With r2SCAN meta-GGA, we obtain for C40 NbSi2 (P6222) a density of 5.67 g/cm3, an E_coh of 5.79 eV/atom and a density of states at the Fermi level of 0.34 per eV per atom. Experimentally, it has a density of 5.69 g/cm³. Calculations on CrCa3N3H (P63/m, hexagonal) with r2SCAN+rVV10 yield a density of 3.21 g/cm3, a formation energy ΔE_cp relative to the most competing phases of -11 meV atom⁻¹ and an E_coh of 4.50 eV/atom. Calculations on PbAgY (P-62m, hexagonal) with r2SCAN meta-GGA yield a density of 9.08 g/cm3, a formation energy ΔE_cp relative to the most competing phases of 19 meV atom⁻¹, an E_coh of 3.77 eV/atom and a density of states at the Fermi level of 0.13 per eV per atom. With r2SCAN meta-GGA, we obtain for PbSc3C (Pm-3m, cubic) a density of 6.26 g/cm3, a formation energy ΔE_cp relative to the most competing phases of -50 meV atom⁻¹, an E_coh of 5.32 eV/atom and a density of states at the Fermi level of 0.51 per eV per atom. With r2SCAN+rVV10, we obtain for PtMgLiSb (F-43m, cubic) a density of 8.43 g/cm3, an E_coh of 3.54 eV/atom and a density of states at the Fermi level of 0.299 per eV per atom. With r2SCAN meta-GGA, we obtain for BaPr3Ni4 (P2/c) (no spin) a density of 6.80 g/cm3 and a density of states at the Fermi level of 0.741 per eV per atom. Calculations on Rb2GeSe3 (C2/m, monoclinic) with r2SCAN+rVV10 yield a density of 3.96 g/cm3, a formation energy ΔE_cp relative to the most competing phases of -24 meV atom⁻¹ and an E_coh of 3.33 eV/atom. With r2SCAN meta-GGA, we obtain for orthorhombic beryllium silicon nitride (Pna21, orthorhombic) a density of 3.24 g/cm3, a formation energy ΔE_cp relative to the most competing phases of -143 meV atom⁻¹ and an E_coh of 5.91 eV/atom. As measured, it has a density of 3.24 g/cm³ (298 K, X-ray). With r2SCAN meta-GGA, we obtain for Li3(SO4)I (P63mc) a density of 3.13 g/cm3, a formation energy ΔE_cp relative to the most competing phases of 62 meV atom⁻¹ and an E_coh of 4.09 eV/atom. Calculations on V3B4 (Immm, orthorhombic) with r2SCAN meta-GGA yield a density of 5.51 g/cm3, an E_coh of 6.42 eV/atom and a density of states at the Fermi level of 0.377 per eV per atom. In experiments on it, the density is 5.46 g/cm³ (X-ray). Calculations on GaPt3Pd2 (C2/m, monoclinic) with r2SCAN meta-GGA yield a density of 16.07 g/cm3, a formation energy ΔE_cp relative to the most competing phases of 22 meV atom⁻¹, an E_coh of 5.00 eV/atom and a density of states at the Fermi level of 0.82 per eV per atom. Calculations on Zr2SrTeS3 (I4/mmm, tetragonal) with r2SCAN+rVV10 yield a density of 4.74 g/cm3, a formation energy ΔE_cp relative to the most competing phases of 66 meV atom⁻¹, an E_coh of 5.53 eV/atom and a density of states at the Fermi level of 0.19 per eV per atom. With r2SCAN meta-GGA, we obtain for cubic Laves phase Ru2La a density of 10.02 g/cm3, a formation energy ΔE_cp relative to the most competing phases of 62 meV atom⁻¹, an E_coh of 5.60 eV/atom and a density of states at the Fermi level of 1.03 per eV per atom. Calculations on NiNb3Si3 (C2/m, monoclinic) with r2SCAN meta-GGA yield a density of 6.89 g/cm3, a formation energy ΔE_cp relative to the most competing phases of 42 meV atom⁻¹, an E_coh of 6.11 eV/atom and a density of states at the Fermi level of 0.49 per eV per atom. With r2SCAN meta-GGA, we obtain for BiRbCs2F6 (P21/c, monoclinic) a density of 4.81 g/cm3, a formation energy ΔE_cp relative to the most competing phases of -5 meV atom⁻¹ and an E_coh of 3.81 eV/atom. Calculations on SrAl2GeO6 (P-1) with r2SCAN meta-GGA yield a density of 4.46 g/cm3, a formation energy ΔE_cp relative to the most competing phases of 22 meV atom⁻¹ and an E_coh of 5.88 eV/atom.